First-principles data

crystal	symmetry	functional	calculated band gap [eV]
ordered InBr$_{0.5}$Cl$_{0.5}$	Amm2	HSE06 hybrid DFT	1.28
Ga$_3$BAs$_4$	I-42m	G0W0 with spin-orbit coupling	1.64